DFT results

Compound	Symmetry	Functional	B$_0$ [GPa]
Sc$_5$C	C2/m	DFT-r2SCAN	66